First-principles data

HSE06 hybrid DFT run on Mg4La2IrCu (Amm2), neutral O interstitial, 24-atom cell finished: density of states within about 0.4 eV of the Fermi level = 0.446 states/eV per atom
TPSS run on β-sodium borohydride (P4_2/nmc), (110)-oriented surface, thickness t = 9.0 Å finished: computed smallest direct gap = 6.524 eV
r2SCAN+SOC run on Pt2SnBi (P-6m2), (11-20)-oriented surface, thickness t = 10.6 Å finished: work function = 4.53 eV
B1WC run on PtCuPS2 (Cmc2_1) (remark: doubtful) finished: computed widest gap near the Fermi level = 0.843 eV, computed gap between filled and empty levels = 0.843 eV
GGA-PBEsol run on TaCo2Ni (R-3m), (0001) surface, 12.3 Å film finished: surface energy = 3.17 J/m²
rev-vdW-DF2+U+SOC run on GdFe2B2 (I4/mmm), (101)-oriented surface, thickness t = 10.0 Å finished: net moment = 1.55 μB per atom
r2SCAN meta-GGA run on Nd2CN2O2 (P-3m1) finished: energy of formation = -2.30 eV per atom
PBEsol+DMFT run on MgFePO5 (P1), V_Fe^0, cell size N_atoms = 32 finished: largest lasting moment of a d shell in the paramagnet = 3.860 μB, largest instantaneous moment of a d shell = 3.965 μB
HSEsol run on Ti5WGe2Si2 (Cmmm), (100) surface, 7.1 Å film finished: work function = 3.93 eV
PET-MAD-S 1.6 (machine-learned potential) run on Ta4NbVN6 (P-6), neutral vanadium-on-tantalum antisite defect (site 3 of 3), 36-atom supercell, referenced to the pure elements finished: defect formation energy = 0.70 eV
r2SCAN+D3(BJ) run on Bi4Sb2Se9 (C2/m) finished: computed band gap = 0.54 eV
vdW-DF3-opt1 run on Ge2Si2C (Cm), (010) surface, 7.2 Å film (remark: doubtful: it includes the strain energy of another functional's geometry) finished: surface energy = 1.38 J/m²
HSE06 hybrid DFT run on La3Y2Au3, film with its surfaces parallel to the (001) planes, ~11 Å thick, indexed on the ordered crystal's axes finished: density of states within about 0.2 eV of the Fermi level = 1.084 states/eV per atom
vdW-DF-cx run on Al3PAs2 (P63mc), (10-10) surface, 10.3 Å film finished: computed band gap = 1.50 eV
vdW-DF-cx run on PdIn2 (Fddd), (010)-oriented surface, thickness t = 12.3 Å finished: density of states within about 0.2 eV of the Fermi level = 0.444 states/eV per atom
HSE06 hybrid DFT run on ScZrCoSi2 (C2/m), Co_Zr^0, cell size N_atoms = 30 finished: density of states within about 0.4 eV of the Fermi level = 0.352 states/eV per atom, spin polarisation near the Fermi level = 8.83 %, net spin moment of the cell = 6.68 μB, largest spin moment on one atom = 2.071 μB
WC run on CsFe2Sb2 (I4/mmm) (remark: doubtful: the cells may differ in a second way, such as a distortion that only some of them made, so their differences needn't come from the stated change) finished: density of states within about 0.4 eV of the Fermi level = 0.595 states/eV per atom, spin polarisation near the Fermi level = 15.08 %, largest spin moment on one atom = 1.984 μB
HSE06 hybrid DFT run on rock-salt strontium polonide, (001)-oriented surface, thickness t = 10.1 Å finished: surface energy = 0.28 J/m²
HSE06 hybrid DFT run on Nb3N (Pnma), Ti_Nb (14-fold site), on 1 of 24 sublattice sites finished: density of states within about 0.4 eV of the Fermi level = 0.378 states/eV per atom
r2SCAN meta-GGA run on Zr4ZnGa (P4/mcc), (101)-oriented surface, thickness t = 4.1 Å finished: computed band gap = 0.00 eV
r2SCAN meta-GGA run on Mg2Sc3Pd3 (P6_3/mcm), Lu_Sc, on 1 of 12 sublattice sites finished: density of states within about 0.4 eV of the Fermi level = 0.709 states/eV per atom
AM05 run on perovskite strontium hafnium sulfide (Pnma), K_Sr, on 1 of 8 sublattice sites (remark: doubtful: it includes the strain energy of another functional's geometry) finished: substitution energy = 3.41 eV
SevenNet-0 (machine-learned potential) run on HfSnGe2O8 (Cmmm) finished: lowest optical phonon at the zone centre (negative if imaginary) = 97.69 cm⁻¹
r2SCAN+SOC run on Sc2RuIr (Fm-3m), (110)-oriented surface, thickness t = 9.0 Å finished: surface energy = 2.23 J/m²
HSE06 hybrid DFT run on CoCuAl3 (R3m), (11-20)-oriented surface, thickness t = 8.2 Å (remark: doubtful) finished: work function = 3.94 eV
HSE06 hybrid DFT run on Cu2Te2O5Cl2 (P-4), Br_Cl, on 1 of 8 sublattice sites (remark: not the ground state; doubtful) finished: computed widest gap near the Fermi level = 2.962 eV
GGA-PBEsol run on MgZnAl4O8 (R3m), V_Zn^0, 56-atom supercell, referenced to the pure elements finished: defect formation energy = 5.06 eV
r2SCAN meta-GGA run on BaAg12 (C2/m), Ag_i^0, in the barium-rich limit, using a cell of 26 atoms finished: defect formation energy = 1.05 eV
BEEF-vdW run on Sc5PdGa4 (P4/mmm), (110) surface, 7.0 Å film finished: density of states within about 0.2 eV of the Fermi level = 1.212 states/eV per atom
r2SCAN meta-GGA run on Ti2Ge (P4/nmm), (101)-oriented surface, thickness t = 9.7 Å finished: work function = 3.04 eV
BLYP run on NaIBr2 (P63/mmc) finished: computed widest gap near the Fermi level = 1.114 eV, computed gap between filled and empty levels = 1.114 eV
r2SCAN meta-GGA run on Zn2GaNO2 (Cmc21), Pb substituting for Ga, 1 in 6 finished: largest spin moment on one atom = 0.192 μB